Within HSE06, Cs2PtTe2S (space group P-1) is found to have a calculated band gap of 1.71 eV.

Rh2In3Sb (space group Fmm2) was studied in r²SCAN, where its energy of formation equals -0.40 eV per atom.

Within r²SCAN, Ta13InS2 (space group P4/mmm) is found to have a net moment of 0.00 μB per atom.

Li3La3Te2O12 (space group Ia-3d) was studied in HSE06, where its volume equals 12.9 Å³ per atom.

Within r²SCAN, Ga2Al7 (space group P4/mmm) is found to have a volume of 16.4 Å³ per atom.

Si2O3Se (space group Ima2) was studied in r²SCAN, where its bulk modulus equals 26 GPa.

K2ZnZrSe4 (space group Cm) was studied in r²SCAN+rVV10, where its shear modulus equals 22 GPa and its Young's modulus equals 57 GPa.

Within r²SCAN, ZnAl3GeN5 (space group P2_1) is found to have a net moment of 0.00 μB per atom.

TlAuS2 (space group P4/mbm) was studied in r²SCAN, where its bulk modulus equals 33 GPa.

NaBa4B3N6 (space group Im-3m) was studied in PBEsol, where its net moment equals 0.00 μB per atom.

La47ScNi15B (space group Cm) (NM calculation) was studied in r²SCAN, where its energy of formation equals -0.15 eV per atom.

Within HSE06, Zn3Ga4Al3Ge3N13 (space group P2_1) is found to have a calculated least direct gap of 3.60 eV and a calculated band gap with spin-orbit coupling of 3.60 eV.

SrLa12Sn2TcO24 (space group R3) was studied in r²SCAN, where its volume equals 17.4 Å³ per atom.

NbTe4 (110) (space group P4/mcc) was studied in r²SCAN+rVV10, where its work function equals 4.00 eV.

Within r²SCAN+U (on a learned potential's structures, which DFT didn't relax again where its forces were small, with any size correction from that potential's own relaxations), NiMnF4 (space group P21/c) (ion: F, by: vacancy, directions: 3) (remark: here with no correction for the supercell's size) is found to have a migration barrier for F by vacancies in all three directions of 0.46 eV.

NaAl2SnP3 (space group R3m) was studied in r²SCAN+rVV10, where its net moment equals 0.00 μB per atom.